Simulation summary

r2SCAN+rVV10 gives a capacitor at V = 0 (film: wurtzite AlN (0001), both electrodes: RuO₂ (101) with O termination) (8 cation planes thick, rutile RuO2 strained to fit the film, single domain, polarized from bottom to top, with one N vacancy in the outermost layer at the top interface, one per 50 Å², neutral cell) (remark: not checked against measurements; an electrode reconstructed) a distance from the removed atom's site to the nearest oxygen after ionic relaxation of 2.61 Å, a distance from the removed atom's site to the nearest nitrogen after ionic relaxation of 2.87 Å and a distance from the removed atom's site to the nearest aluminum after ionic relaxation of 1.76 Å. r2SCAN+rVV10 gives a shorted metal-ferroelectric-metal structure of Pca2_1 HfO₂(111) with Ru(0001) as top and bottom electrodes (6 cation planes thick, hcp Ru strained to fit the film, abrupt single-domain model, polarization counted from cubic fluorite, polarized from bottom to top, with one O vacancy just under cation plane 3 from the bottom (by its place in the cubic fluorite), on a site that is fourfold in the bulk, one per 45 Å², neutral cell) (remark: not checked against measurements) a distance from the removed atom's site to the nearest oxygen after ionic relaxation of 2.41 Å and a distance from the removed atom's site to the nearest hafnium after ionic relaxation of 2.10 Å.